Calculated properties

Crystal, System, Theory, Remark, Lower limit of log10 of the uptake rate on Cu(111) over that on SiO2 (150 °C), Lower limit of log10 of the uptake rate on Cu(111) over that on SiO2 (250 °C), Lower limit of log10 of the uptake rate on Cu(111) over that on SiO2 (350 °C), Upper limit of log10 of the uptake rate on Cu(111) over that on SiO2 (150 °C), Upper limit of log10 of the uptake rate on Cu(111) over that on SiO2 (250 °C), Upper limit of log10 of the uptake rate on Cu(111) over that on SiO2 (350 °C)
clean (111) surface of copper in comparison with amorphous SiO2 bearing 4.1 OH per square nanometer, "initial uptake of bis(cyclopentadienyl)dimethylhafnium after the inhibitor bis(dimethylamino)dimethylsilane (100 Pa; a layer with a one-molecule gap in each cell wherever it stays), at 10 Pa precursor", transition-state theory on r²SCAN+rVV10 (no better than guessing on published processes), "this method missed its lab check on sticking probabilities; first steps on ideal surfaces, not a film's selectivity; one patch of a glass that a learned potential made; the limits are for a further step that takes 1 s or no time; the slab has a lower form; this approach missed its lab check on selectivity; uptake on Cu(111) may be too high; uptake on SiO2 is rough", -1.2, -2.3, -2.0, 3.6, 2.8, 2.3